Computed values

intermetallic PdRhIn2 (#225); PET-OMat-S (machine-learned potential) (remark: without LO-TO splitting); highest phonon wavenumber at q = 0 (without LO–TO splitting): 146 1/cm
InAl4SbAs4 (#44), +1.5% biaxial strain in the (001) plane, other dimensions held; GGA-PBEsol (remark: without LO-TO splitting); highest phonon wavenumber at q = 0 (without LO–TO splitting): 351 1/cm
AuBiTe2 (R-3m); GAM (remark: without LO-TO splitting); highest phonon wavenumber at q = 0 (without LO–TO splitting): 100 1/cm
intermetallic Li2AuCu3 (#123); GGA-PBEsol (remark: without LO-TO splitting); highest phonon wavenumber at q = 0 (without LO–TO splitting): 445 1/cm
AgZn2BO4 (#121); SevenNet-0 (machine-learned potential) (remark: without LO-TO splitting); highest phonon wavenumber at q = 0 (without LO–TO splitting): 824 1/cm
C6N6O3 (#176), at 2 GPa; HSE06+D3(BJ) (remark: without LO-TO splitting); highest phonon wavenumber at q = 0 (without LO–TO splitting): 2345 1/cm
aluminum gallium arsenide (Al2GaAs3) (#146); GFN1-xTB (tight binding) (remark: without LO-TO splitting); highest phonon wavenumber at q = 0 (without LO–TO splitting): 337 1/cm
PbMgSnS3 (Imm2); MACE-MPA-0 (machine-learned potential) (remark: without LO-TO splitting); highest phonon wavenumber at q = 0 (without LO–TO splitting): 239 1/cm
hcp Co (#194); PET-OMat-S (machine-learned potential) (remark: without LO-TO splitting); highest phonon wavenumber at q = 0 (without LO–TO splitting): 264 1/cm
intermetallic CaAuCu4 (#216); GGA-PBEsol (remark: without LO-TO splitting); highest phonon wavenumber at q = 0 (without LO–TO splitting): 283 1/cm
cesium gold arsenide (Cs2AuAs) (#63), -0.75% biaxial strain in the (001) plane; GGA-PBEsol (remark: without LO-TO splitting); highest phonon wavenumber at q = 0 (without LO–TO splitting): 206 1/cm
Au4H4SeS3 (#8), -1.6% biaxial strain in the (100) plane; r2SCAN+D3(BJ) (remark: without LO-TO splitting); highest phonon wavenumber at q = 0 (without LO–TO splitting): 2522 1/cm
Heusler NbRu2Al; GGA-PBEsol (remark: without LO-TO splitting); highest phonon wavenumber at q = 0 (without LO–TO splitting): 308 1/cm
intermetallic ZrTiAg (#107), -2% uniaxial strain along [100]; HSE (remark: without LO-TO splitting); highest phonon wavenumber at q = 0 (without LO–TO splitting): 258 1/cm
vanadium tantalum oxide (VTaO5) (#15); HSE (remark: without LO-TO splitting); highest phonon wavenumber at q = 0 (without LO–TO splitting): 1047 1/cm
magnesium cadmium mercury telluride (MgCd2Hg3Te6) (#156); r²SCAN (remark: without LO-TO splitting); highest phonon wavenumber at q = 0 (without LO–TO splitting): 258 1/cm
strontium indium germanide (SrInGe) (#12); SevenNet-0 (machine-learned potential) (remark: without LO-TO splitting); highest phonon wavenumber at q = 0 (without LO–TO splitting): 128 1/cm
intermetallic ScZrRhCu (#216), at 6 GPa; GGA-PBEsol (remark: without LO-TO splitting); highest phonon wavenumber at q = 0 (without LO–TO splitting): 246 1/cm
intermetallic HfRh4Zn2Ga (#123); HSE (remark: without LO-TO splitting); highest phonon wavenumber at q = 0 (without LO–TO splitting): 242 1/cm
vanadium molybdenum telluride (V2MoTe6) (#12); rVV10 (remark: without LO-TO splitting); highest phonon wavenumber at q = 0 (without LO–TO splitting): 300 1/cm
intermetallic BaMgIn3 (#119), -1% biaxial strain in the (001) plane; SevenNet-0 (machine-learned potential) (remark: without LO-TO splitting); highest phonon wavenumber at q = 0 (without LO–TO splitting): 167 1/cm
magnesium zinc oxide (Mg3ZnO4) (#221), at 20 GPa; GGA-PBEsol (remark: without LO-TO splitting); highest phonon wavenumber at q = 0 (without LO–TO splitting): 596 1/cm
GaAl5PAs5 (#156), +2.4% biaxial strain in the (0001) plane, other dimensions held; GGA-PBEsol (remark: without LO-TO splitting); highest phonon wavenumber at q = 0 (without LO–TO splitting): 417 1/cm
CdSnTeO6 (#149), on the lattice of CdGeTeO6; r²SCAN (remark: without LO-TO splitting); highest phonon wavenumber at q = 0 (without LO–TO splitting): 739 1/cm
intermetallic La4Hf (#166), at 2 GPa; PET-MAD-S 1.6 (machine-learned potential) (remark: without LO-TO splitting); highest phonon wavenumber at q = 0 (without LO–TO splitting): 96 1/cm
B3PAsSb (#8); PET-OMAD-S (machine-learned potential) (remark: without LO-TO splitting); highest phonon wavenumber at q = 0 (without LO–TO splitting): 758 1/cm
In4AlP4As (#44), -1.5% biaxial strain in the (010) plane; GGA-PBEsol (remark: without LO-TO splitting); highest phonon wavenumber at q = 0 (without LO–TO splitting): 408 1/cm
B2NP (P3m1); WC (remark: without LO-TO splitting); highest phonon wavenumber at q = 0 (without LO–TO splitting): 1001 1/cm
CsCl-type PdIn; GGA-PBEsol (remark: without LO-TO splitting); highest phonon wavenumber at q = 0 (without LO–TO splitting): 145 1/cm
titanium platinum phosphide (TiPt5P) (#123); GGA-PBEsol (remark: without LO-TO splitting); highest phonon wavenumber at q = 0 (without LO–TO splitting): 355 1/cm
zinc indium aluminum sulfide (Zn3InAlS6) (#160), on the lattice of Zn3GaAlS6; rVV10 (remark: without LO-TO splitting); highest phonon wavenumber at q = 0 (without LO–TO splitting): 415 1/cm
intermetallic V2MoRu (#123); vdW-DF2 (remark: without LO-TO splitting); highest phonon wavenumber at q = 0 (without LO–TO splitting): 268 1/cm